DFT results

Within r2SCAN meta-GGA, TaIr3Al2 [#123] is found to have a shear modulus of 149 GPa and a Young's modulus of 377 GPa. Within r2SCAN meta-GGA, 3R β-cuprous thiocyanate is found to have a density of 2.98 g/cm³, an energy above competing phases of 286 meV/atom and a cohesive energy of 4.68 eV/atom. When CuSCN (phase not stated) is measured, the density is 2.84 g/cm³. Within r2SCAN meta-GGA, Dy5BS4 [I4/m] (remark: 4f moments left out) is found to have a net moment of 0.0 μB/atom. SrCuScTe3 [#63] was studied in HSE06 hybrid DFT, where its computed band gap equals 0.9 eV. Within r2SCAN meta-GGA, MnFe8 [#148] is found to have a density of 7.65 g/cm³, a cohesive energy of 4.45 eV/atom and a states at Fermi level of 0.832 per eV per atom. Within r2SCAN meta-GGA, Ba4Lu6O13 [#45] is found to have a bulk modulus of 107 GPa. Ir2Si3(10-10) [#194] was studied in r2SCAN meta-GGA, where its surface energy equals 1.4 J/m2. Aluminum in an interstitial position in Sn3GeO5 [#4] was studied in the study of a defect (r²SCAN, against HSE06's band edges), where its defect's formation energy in mid-gap, under the growth that favours it equals 3.21 eV and its interstitial's formation energy in mid-gap, from its element equals -0.86 eV.